First-principles data

r2SCAN gives the PtGaO2 (10-11) surface [R-3m, No. 166] (terminated by a half-occupied layer of Ga over O) a vacuum work function of 4.99 eV.